[BEEF-vdW] monoclinic Sr4Au5Ge3 (space group Cm, no. 8), He_i^0 center, periodic cell with 36 atoms: density of electronic states g(E) within roughly 0.4 eV on either side of the Fermi level = 0.335 states/eV per atom
[r²SCAN] Co3PtNi2, (100) slab, ~11 Å thick, indexed on the ordered crystal's axes: net magnetization = 1.25 μB per atom
[HSE] rhombohedral BeCd3S2Te2 (space group R3m, no. 160): computed electronic band gap = 0.99 eV
[GGA-PBEsol] trigonal TlIrCrO6 (space group P312, no. 149) (remark: doubtful): cell length a = 5.082 Å, c lattice constant = 4.760 Å
[HSE06+D3] WMoS2Se2 (space group C2/m), sheet, 1 layer (remark: doubtful): ionization energy = 5.58 eV
[r²SCAN] trigonal ordered Hf0.75Ti0.25P (space group P3m1, no. 156), (11-20) face, 5.4 Å thick: electron work function = 4.14 eV
[r²SCAN] orthorhombic La2Sb (space group Pnma, no. 62), (001) face, 5.2 Å thick: average nearest-neighbor distance ⟨d_NN⟩ = 3.265 Å, vertical distance between the film's topmost and bottommost nuclei = 3.763 Å, separation of the closest pair of atoms = 3.216 Å
[r2SCAN+rVV10] orthorhombic Ti6MoCo5 (space group Cmmm, no. 65): V/N = 13.2 Å^3/atom
[HISS] rhombohedral GdCuO2 (space group R-3m, no. 166), (11-20) face, 5.4 Å thick: net magnetization = 1.75 μB per atom
[r2SCAN+rVV10] V2CdBr6, Va_Br^0 center (next to 3 V) in a sheet, periodic cell with 27 atoms (remark: not the ground state): M_tot per cell = 19 μB, max. atomic spin moment m_s = 2.824 μB
[v2-sregTM] SrCaIr4In4 (space group Cmmm): reflectivity at 589 nm = 56.02 %, index of refraction at 589 nm = 2.729, extinction coefficient k at 589 nm = 3.303, index of refraction at 193 nm = 1.436, extinction coefficient k at 193 nm = 1.755
[WC] monoclinic RhPt2Ge4 (space group C2/m, no. 12), (010) face, 8.4 Å thick: electron work function = 4.42 eV
[r²SCAN] CuPN2 (space group I-42d), Ga substituting for P, 1 in 8: cell length a = 4.475 Å, c lattice constant = 7.827 Å, mean dopant–neighbour distance over the 4 closest atoms = 1.890 Å, relative change in mean atomic volume = 2.407 %
[r²SCAN] monoclinic ordered In0.375Ga0.625P0.25As0.75 (space group Cm, no. 8): cell length a = 7.069 Å, unit-cell parameter b = 4.082 Å, c lattice constant = 26.93 Å
[HSE] tetragonal Mg5Au4Ge (space group P4/mmm, no. 123), (110) face, 9.2 Å thick: electron work function = 3.97 eV
[SevenNet-l3i5 (machine-learned potential)] trigonal RbMnVCl6 (space group P312, no. 149): G_VRH = 7.70 GPa, polycrystalline Young's modulus (Hill) = 20.21 GPa, stiffness matrix element C11 = 35.17 GPa, stiffness matrix element C12 = 15.60 GPa, stiffness matrix element C13 = 11.77 GPa, stiffness matrix element C33 = 20.89 GPa